Simulation summary

We ran r²SCAN+rVV10//rev-vdW-DF2 on SiH3OC(CF3)(CHC(CF3)(O))* → SiH2OC(CF3)(CHC(CF3)(O))* + H* on Rh(211) (remark: not checked against measurements; the slab's lower magnetic state isn't used) and found that its reaction energy (each species adsorbed separately) is -1.90 eV.

When perovskite-type SrTiO3 with 2 Y on the Ti sublattice and 1 vacancy on the O sublattice per 8 formula units (lowest arrangement found, stress-free, space group P1, pseudocubic axes a ≤ b ≤ c, single domain at 0 K and fixed strain) is calculated with PBEsol (remark: the same calculation in r2SCAN+rVV10 missed its lab check; the cell is polar, so this may be a frozen ferroelectric's response; omits the quantum motion that keeps real SrTiO3 non-polar), the mean static permittivity is 31.0, the static permittivity along a is 34.8, the static permittivity along b is 30.8 and the static permittivity along c is 27.4.

We ran BEEF-vdW on rescaled rev-vdW-DF2 geometries on substitutional Mo on one Al site 1.1 Å below the Al-terminated Al3Ti(110) surface (remark: the same calculation in rev-vdW-DF2 missed its lab check on pure metals) and found that its substitution energy (Mo taken from solid Mo, Al returned to solid Al) is 0.56 eV and its segregation energy (from the like site 4.0 Å deep, negative if this site is favored) is -0.22 eV.

When H2 adsorbed on the clean Ru(0001) surface (coverage 0.99 per nm², intact) is calculated with vdW-DF2 (remark: the same calculation in r2SCAN+rVV10 missed its lab check; partly dissociated, with a bond stretched by over 18%; at best metastable, as a reacted form is lower in r2SCAN+rVV10), the adsorption energy (negative if bound) is -0.17 eV.

When the second intermediate in the aqueous cleavage of the Si-N bond of Si(NH2)F2-N(SiH3)2 (a cluster model of silicon nitride) by F⁻ (3 further explicit waters, etchant at 1 mol/L, associative path; at this point: adduct) is calculated with ωB97M-V/SMD//B3LYP-D4, the Si-N Wiberg bond order (bond to the leaving group) is 0.58, the intrinsic atomic orbital charge on the central Si is 1.88 e, the intrinsic atomic orbital charge on the leaving N is -1.33 e and the Si-O Wiberg bond order (new bond) is 0.59.

When individual Y atom on a substrate-free, vacancy-free h-BN single layer is calculated with r²SCAN+rVV10 (remark: not checked against measurements), the barrier to pass through the sheet from where it lands is 6.10 eV.

When substitutional Si on the Hf sublattice paired with a single Hf vacancy in hafnium disilicide (Cmcm, no. 63) is calculated with r²SCAN + transition-state theory with r²SCAN vibrations (remark: this method missed its lab check on diffusion in compounds; a lower path may exist), the log10 of the defect's own diffusion coefficient in cm²/s at 300 °C (along c) is -32.4.

When the band of the Si-H stretch of SiH bonded to three Si (one mode per cell) at the reacting site after the step GeH4(g) → GeH3* + H* (at two neighbouring top atoms (bare Si and bare Si)) on Si(111) slab with H atoms on the remaining surface sites (1.2 nm² cell) is calculated with PBEsol (remark: not checked against measurements; the product may have lower forms), the infrared intensity (per cell, field normal to the surface) is 2.6 km/mol.

When an O atom (bonded to 2 In and 1 Ga; 3.39 Å from the defect) at interstitial H (charge -1; as a hydroxyl; nearest metals Ga at 2.4 Å, Zn at 2.6 Å, Ga at 2.6 Å, Ga at 2.6 Å and In at 2.9 Å) in amorphous 2:1:1 indium-gallium-zinc oxide is calculated with r²SCAN (remark: not checked against measurements; a learned potential made the glass; the structure isn't a minimum in HSE06; metals trap two of the electrons, and in HSE06 such forms are almost never as stable as charge +1; includes a lasting rearrangement of the glass; without the cell's charged background, about 0.2 eV higher per unit of positive charge; with the core hole its sign may differ), the initial-state O 1s binding-energy shift (relative to its element's mean in the defect-free film) is -0.03 eV and the initial-state O 1s binding-energy shift (relative to the same atom without the defect) is 0.02 eV.

When an N atom (bonded to H and 2 C, and to Si of the surface) of intact adsorbed HNMe2 on bare Pnma-NiSi(010) (shortest cell edge along b) (coverage 0.89 per nm²) is calculated with RPBE ΔSCF on r²SCAN+rVV10 geometries (remark: not checked against measurements; the thin slab distorts; the surface is metastable, as it has a lower form), the core-level N 1s binding-energy shift (relative to N bonded to H and 2 C in gaseous HNMe2, after adding the adsorbate-free surface's work function) is 0.72 eV.

When the reaction BuNH2 → C4H10N* + H* (by N-H scission, with the H going to the surface's N; BuNH2 = butylamine) on bare TiN(100) slab (1.16 nm² cell) is calculated with RPBE//r²SCAN+rVV10 (remark: r2SCAN+rVV10 missed its lab check on barriers), the activation barrier (from the adsorbed state) is 1.13 eV and the transition-state energy (relative to the separated reactants) is 1.09 eV.

When an O atom (bonded to 1 In, 2 Ga and 1 Zn at 1.86 to 2.35 Å) in non-crystalline InGaZnO4 formed by cooling at 3 kelvin per picosecond (defect-free, quenched sample 7) is calculated with HSE06 on r²SCAN geometries (remark: such values missed their lab check; a learned potential made the glass), the quadrupole coupling C_Q of ¹⁷O is 2.92 MHz.

When polar orthorhombic (Pca21) ZrO2 with Ti on 12.5% of the cation sites (stress-free, one quasi-random Zr28Ti4O64 cell) is calculated with LDA (remark: not checked against measurements), the mean optical permittivity is 5.78.

When F at a vacancy trap on the Ru sublattice of Ru2Al3 (I4/mmm, no. 139) (F next to 5 Al) is calculated with r²SCAN (remark: rough, from a coarse k-mesh), the relaxation volume is 3.8 Å³.

We ran rev-vdW-DF2 on r²SCAN+rVV10 geometries on the reaction Hf-O + NH3 → Hf-NH2 + H-O of one molecule with one Hf-O bond in a-HfSiO4 (at one 1.97 Å bond picked for a low transition state and for a low product, with the attacked Hf bonded to 6 O, and the leaving O to 2 Hf at an angle of 107° to the bond) (remark: barely checked against measurements; a learned potential made the glass; other bonds change too; probably about 0.2 eV too low, to judge by coupled cluster on molecules; the search is unsure in glasses with a metal; the attacked bond doesn't fully break) and found that its transition-state energy (relative to the free gas and the empty glass) is 0.28 eV.

We ran r²SCAN+rVV10 with HSE06 band edges + a hydrogenic model with r²SCAN's band mass on the point defect Sb_{Sn} in alpha-tin(II) oxide (in the growth that favours it most, with chemical potentials relative to the elements of -0.02 eV for Sb and 0 eV for Sn) (remark: an unsure finite-size correction; not checked against measurements) and found that its formation energy with Fermi level at valence band top (charge 0) is 1.06 eV.

We ran HSE06 on the point defect V_{Zr} in monoclinic zirconium oxide (net spin 1 μB at charge -3 and 0 μB at charge -4) (remark: one charge is never the lowest (negative U); the host also self-traps holes; such energies were too low in their lab check) and found that its vertical emission energy if radiative (hole capture at charge -4) is 0.47 eV and its vertical photoionization energy (hole release from charge -3) is 3.46 eV.

We ran dielectric-dependent range-separated hybrid r²SCAN on Sb_Sn in free-standing monolayer 1T-SnS2 (remark: such values missed their lab check) and found that its transition level above valence band (+1/0) is 1.96 eV, its transition level below conduction band (+1/0) is 1.62 eV, its transition level relative to the vacuum level (+1/0) is -6.06 eV, its transition level above valence band (0/-1) is 2.56 eV, its transition level below conduction band (0/-1) is 1.02 eV and its transition level relative to the vacuum level (0/-1) is -5.46 eV.

When pseudomorphic Ir/Ta(110) (2 monolayers) is calculated with r²SCAN+rVV10, the work function is 5.51 eV, the shortest distance from the first layer to substrate Ta is 2.63 Å, the Bader charge per atom of the first layer is -0.50 e, the magnitude of the top layer's Hirshfeld spin moment per atom is 0.66 μB and the top layer's d-band centre relative to the Fermi level is -1.88 eV.

When Sb-doped, O-deficient tetragonal ZrO2 (P42/nmc) with Sb on 6.25% of cation sites and compensating vacancies on 1.56% of O sites (stress-free, one quasi-random Zr30Sb2O63 cell) is calculated with HSE06 on r²SCAN+rVV10 geometries (remark: not checked against measurements), the theoretical band gap (counting any defect levels) is 4.06 eV.

When amorphous Ti47N33O20 (without spin) is calculated with PBEsol on rescaled r²SCAN cells (remark: not checked against measurements; a learned potential made the glass), the density is 4.74 g/cm³.

When gaseous NbO2F (name: fluorodioxoniobium) is calculated with PBE0-D3(BJ)//ωB97X-D3(BJ) (remark: not checked against measurements), the vertical ionization energy is 10.97 eV, the adiabatic ionization energy is 10.63 eV, the vertical electron affinity is 2.16 eV, the adiabatic electron affinity is 2.29 eV and the anion vertical detachment energy is 2.45 eV.

We ran TASK on r²SCAN geometries on 3C-SiC (F-43m) at a substitutional Ga doping level of 4.5×10²⁰/cm³ (0.926% of Si sites) (periodic array of neutral dopants, at the undoped r2SCAN lattice, no spin-orbit coupling) (remark: not checked against measurements) and found that its number of free holes per dopant is 1.

We ran HSE06 on r²SCAN+rVV10 geometries on a (110)-oriented TiO2/SnO2 superlattice in the rutile structure (2 and 1 cation planes in turn, stress-free) (remark: not checked against measurements; the rutile cell can't hold a distortion that may lower it) and found that its energy relative to 0.667 rutile TiO2 + 0.333 rutile SnO2 is 83.9 meV per formula unit.